formula  space group  case  method  calculated band gap [eV]
SrAg2Te2  No. 164  -  r2SCAN-L  1.3
CClN  No. 107  at 4 GPa  rVV10  4.2